Task: estimate the TM result for Zr substituting for U in UReB3 (P63/mmc) (1 in 6).
Answer: density of states N(E) averaged over approximately EF ± 0.4 eV 0.555 states/eV per atom

Q: What does DFT-PBEsol give for CaBiS2Br(100) surface (C2/m) (13.2 Å thin film)?
A: The IP is 5.53 eV.

Q: What does PET-OMat-S (machine-learned potential) give for Sc3SiTe2 (C2/m) (remark: without LO-TO splitting)?
A: The maximum zone-center phonon frequency (no LO-TO splitting) is 315 cm^-1.

Task: estimate the DFT-r2SCAN result for the calcium vanadium chromium boride CaVCrB6 (Imm2).
Answer: S-wave velocity of the polycrystalline material 6.500 km/s and Debye temperature from elastic constants 1011 K

Task: estimate the DFT-PBEsol result for Cu2ZnSiSe2Te2 (Fmm2).
Answer: cell volume per atom 23.4 Å^3/atom

Q: What does DFT-HSE06 give for CuGePSe(11-20) surface (R3m) (9.6 Å thin film)?
A: The electron affinity is 4.69 eV.

Q: What does DFT-PBEsol give for intermetallic MgY2Zn3 (P-3m1)?
A: The density of states N(E) averaged over approximately EF ± 0.4 eV is 0.524 states/eV per atom.

Q: What does DFT-r2SCAN give for a neutral Bi vacancy in Pd6AgBi (P4/mmm) (32-atom cell)?
A: The average outward relaxation of the first-neighbor shell around the defect is -0.067 Å and the maximum host-atom displacement is 0.070 Å.